Relaxed structures from a DFT study of Rh(EtCp)(chd) adsorbed on Rh(111) precovered with 7.6 O per nm²

They can include metastable forms and reference structures, such as a clean host or a free molecule. Learned potentials proposed many of the starting structures, and made any amorphous part.

A slab (O12Rh100), relaxed in rev-vdW-DF2 with the first 50 atoms held:
112
Lattice="13.4753 0 0 -6.7377 11.67 0 0 0 27.5" pbc="T T F"
Rh 0 1.556 6
Rh 2.695 1.556 6
Rh 5.39 1.556 6
Rh 8.085 1.556 6
Rh 10.78 1.556 6
Rh -1.347 3.89 6
Rh 1.348 3.89 6
Rh 4.043 3.89 6
Rh 6.738 3.89 6
Rh 9.433 3.89 6
Rh -2.695 6.224 6
Rh 0 6.224 6
Rh 2.695 6.224 6
Rh 5.39 6.224 6
Rh 8.085 6.224 6
Rh -4.043 8.558 6
Rh -1.347 8.558 6
Rh 1.348 8.558 6
Rh 4.043 8.558 6
Rh 6.738 8.558 6
Rh -5.39 10.892 6
Rh -2.695 10.892 6
Rh 0 10.892 6
Rh 2.695 10.892 6
Rh 5.39 10.892 6
Rh 1.348 0.778 8.2
Rh 4.043 0.778 8.2
Rh 6.738 0.778 8.2
Rh 9.433 0.778 8.2
Rh 12.128 0.778 8.2
Rh 0 3.112 8.2
Rh 2.695 3.112 8.2
Rh 5.39 3.112 8.2
Rh 8.085 3.112 8.2
Rh 10.78 3.112 8.2
Rh -1.347 5.446 8.2
Rh 1.348 5.446 8.2
Rh 4.043 5.446 8.2
Rh 6.738 5.446 8.2
Rh 9.433 5.446 8.2
Rh -2.695 7.78 8.2
Rh 0 7.78 8.2
Rh 2.695 7.78 8.2
Rh 5.39 7.78 8.2
Rh 8.085 7.78 8.2
Rh -4.043 10.114 8.2
Rh -1.347 10.114 8.2
Rh 1.348 10.114 8.2
Rh 4.043 10.114 8.2
Rh 6.738 10.114 8.2
Rh 4.044 2.339 10.316
Rh 9.434 2.334 10.335
Rh -0.011 4.668 10.337
Rh 8.091 4.678 10.338
Rh 1.344 6.999 10.338
Rh -2.698 9.331 10.342
Rh 4.054 11.661 10.344
Rh 0.014 0.01 10.371
Rh 2.694 -0.001 10.402
Rh 5.381 0.009 10.377
Rh 8.072 0.004 10.375
Rh 1.357 2.342 10.383
Rh 6.738 2.34 10.407
Rh 12.114 2.325 10.354
Rh -2.697 4.672 10.375
Rh 2.694 4.668 10.415
Rh 5.391 4.668 10.407
Rh -1.345 7 10.386
Rh 4.037 6.982 10.389
Rh 6.737 7.015 10.369
Rh 9.422 7.003 10.39
Rh 0.001 9.328 10.37
Rh 2.697 9.342 10.367
Rh 5.378 9.332 10.356
Rh 8.083 9.33 10.389
Rh 0.001 10.889 12.539
Rh 5.394 10.926 12.549
Rh 10.782 1.504 12.577
Rh -0.015 1.571 12.559
Rh 2.721 1.575 12.588
Rh 5.375 1.566 12.586
Rh -1.431 3.856 12.602
Rh 4.04 3.862 12.59
Rh 9.487 3.898 12.602
Rh -2.686 6.138 12.571
Rh -0.015 6.214 12.596
Rh 8.083 6.25 12.603
Rh 1.351 8.593 12.556
Rh 3.997 8.613 12.638
Rh 2.711 10.895 12.55
Rh -5.396 10.981 12.647
Rh 8.056 1.5 12.691
Rh 1.306 3.874 12.675
Rh 6.772 3.891 12.661
Rh 2.698 6.194 12.701
Rh 5.352 6.18 12.663
Rh -4.063 8.509 12.7
Rh -1.267 8.501 12.7
Rh 6.754 8.596 12.672
Rh -2.663 10.88 12.676
O 8.182 3.124 13.842
O 5.361 7.793 13.826
O 9.508 0.699 13.862
O 4.05 2.334 13.866
O -0.127 3.051 13.855
O 1.261 5.464 13.871
O 6.787 5.477 13.86
O -2.67 7.618 13.852
O 2.6 7.86 13.857
O -4.065 10.151 13.851
O -1.221 10.153 13.875
O 6.66 10.236 13.856
